Calculated properties

r2SCAN run on diffusion of the pair of substitutional P and a vacancy on Al sites along the Σ5 (310)[001] symmetric tilt grain boundary in CsCl-type IrAl (remark: not checked against measurements) finished: segregation energy relative to the same defect in bulk IrAl (negative = favourable) = -1.71 eV